Calculations on polar Pca2₁ Hf$_{0.5}$Zr$_{0.5}$O$_2$ containing Sr on 6.25% of cation sites together with compensating O-site vacancies on 3.12% of O sites (coherent with the (001) plane of the polar phase at -2% biaxial strain, in its own most stable orientation, one SQS supercell (Hf$_{15}$Zr$_{15}$Sr$_2$O$_{62}$)) with HSE06 on r2SCAN+rVV10 geometries (remark: not checked against measurements) yield an E$_{HOMO}$ − E$_{HOMO}$(polar Pca2_1 film), anion-aligned of -0.04 eV and a CBO with respect to the polar Pca21 film, aligned at the anions of -0.08 eV.
With HSE06 on r2SCAN+rVV10 geometries, we obtain for lutetium-doped tetragonal Hf$_{0.5}$Zr$_{0.5}$O$_2$ (space group P42/nmc) with Lu on 6.25% of its cation sites and compensating vacancies on 1.56% of its O sites (coherent with the (111) plane of the polar phase at +2% biaxial strain, in its own most stable orientation, one SQS supercell (Hf$_{15}$Zr$_{15}$Lu$_2$O$_{63}$)) (remark: not checked against measurements; the tetragonal cell is distorted, and is tetragonal only on average) an E$_{HOMO}$ − E$_{HOMO}$(polar Pca2_1 film), anion-aligned of -0.02 eV and a CBO with respect to the polar Pca21 film, aligned at the anions of 0.61 eV.
Calculations on La-Ta co-doped m-ZrO$_2$ (P21/c), 6.25 cat% La and 6.25 cat% Ta (coherent with the (001) plane of the polar phase at 0% biaxial strain, in its own most stable orientation, one SQS supercell (Zr$_{28}$La$_2$Ta$_2$O$_{64}$)) with HSE06 on r2SCAN+rVV10 geometries (remark: not checked against measurements) yield an E$_{HOMO}$ − E$_{HOMO}$(polar Pca2_1 film), anion-aligned of -0.05 eV and a CBO with respect to the polar Pca21 film, aligned at the anions of -0.14 eV.
Calculations on monoclinic (P21/c) HfO2 with Ti on 12.5% of the cation sites (clamped to the polar phase's (001) plane at 0% biaxial strain, in its own lowest orientation, one quasi-random Hf28Ti4O64 cell) with HSE06 on r2SCAN+rVV10 geometries (remark: not checked against measurements) yield an E$_{HOMO}$ − E$_{HOMO}$(polar Pca2_1 film), anion-aligned of -0.05 eV and a CBO with respect to the polar Pca21 film, aligned at the anions of 0.06 eV.
Calculations on polar Pca2₁ ZrO$_2$ containing In on 6.25% of cation sites together with compensating O-site vacancies on 1.56% of O sites (coherent with the (001) plane of the polar phase at +2% biaxial strain, in its own most stable orientation, one SQS supercell (Zr$_{30}$In$_2$O$_{63}$)) with HSE06 on r2SCAN+rVV10 geometries (remark: not checked against measurements) yield an E$_{HOMO}$ − E$_{HOMO}$(polar Pca2_1 film), anion-aligned of -0.02 eV and a CBO with respect to the polar Pca21 film, aligned at the anions of 0.02 eV.
With HSE06 on r2SCAN+rVV10 geometries, we obtain for Sn-substituted Pca2₁ Hf$_{0.5}$Zr$_{0.5}$O$_2$, 6.25% of cation sites (coherent with the (111) plane of the polar phase at 0% biaxial strain, in its own most stable orientation, one SQS supercell (Hf$_{15}$Zr$_{15}$Sn$_2$O$_{64}$)) (remark: not checked against measurements) an E$_{HOMO}$ − E$_{HOMO}$(polar Pca2_1 film), anion-aligned of 0.00 eV and a CBO with respect to the polar Pca21 film, aligned at the anions of 0.00 eV.
With HSE06 on r2SCAN+rVV10 geometries, we obtain for t-Hf$_{0.5}$Zr$_{0.5}$O$_2$ (P42/nmc) (coherent with the (101) plane of the polar phase at 0% biaxial strain, in its own most stable orientation, one SQS supercell (Hf$_{16}$Zr$_{16}$O$_{64}$)) (remark: not checked against measurements) an E$_{HOMO}$ − E$_{HOMO}$(polar Pca2_1 film), anion-aligned of -0.19 eV and a CBO with respect to the polar Pca21 film, aligned at the anions of 0.06 eV.
Calculations on Zn:ZrO$_2$ in the antipolar Pbca phase, 3.12 cation% Zn, with compensating V_O on 1.56% of O sites (coherent with the (001) plane of the polar phase at -2% biaxial strain, in its own most stable orientation, one SQS supercell (Zr$_{31}$ZnO$_{63}$)) with HSE06 on r2SCAN+rVV10 geometries (remark: not checked against measurements) yield an E$_{HOMO}$ − E$_{HOMO}$(polar Pca2_1 film), anion-aligned of -0.11 eV and a CBO with respect to the polar Pca21 film, aligned at the anions of -0.06 eV.